Computed values

r²SCAN run on Ni2 Si2 Yb1 [I4/mmm], under biaxial strain of +1.5% in the (100) plane, other dimensions fixed (remark: without LO-TO splitting) finished: highest Γ-point phonon frequency = 354 cm-1